Simulation summary

compound, system, functional, distance between Ni and its nearest neighbor Te in the +1 charge state [Å]
zinc telluride, interstitial Ni atom, r2SCAN+rVV10, 2.54